DFT results

amorphous SiO₂ network, reaction Si-O + HBr → Si-Br + H-O of one molecule with one Si-O bond, scission of a representative 1.62 Å bond, with 4 O around the attacked silicon and 2 Si subtending 128° at the leaving oxygen / rev-vdW-DF2 on r²SCAN+rVV10 geometries (remark: not checked against measurements; a learned potential made the glass) / E(pre-reaction complex) − E(empty glass) − E(free molecule): 0.73 eV
gaseous [AlI3]2, name: aluminium triiodide dimer / binary-encounter-Bethe (BEB) theory on Hartree-Fock orbitals with an ωB97M-V threshold (remark: not checked against measurements) / total electron-impact ionization cross section at the peak: 34.5 Å² / peak position of the electron-impact ionization cross section: 54 eV